Computed values

Formula & Space group & System & Theory & Remark & Result \\
\hline
ordered In₀.₅Ga₀.₅S & - & two-dimensional (2D) nanosheet, 2L, parallel, top-layer S over bottom-layer Ga & HSE06+D3(BJ) & doubtful & ionization potential 6.20 eV \\
InS & - & sheet, two layers, turned 180°, S over a hollow & HSE06 & - & theoretical smallest direct gap 2.222 eV \\
ordered Al₀.₅Ga₀.₅As & P3m1 & superlattice period 4 + 4 & GLLB-SC & - & reciprocal of the direction-averaged inverse hole effective mass 0.228 m0 \\
Fe4NiPtB6 & Amm2 & 1 + 1 superlattice & PBE & - & mean Pt–neighbor distance (7 nearest neighbors) 2.252 Å \\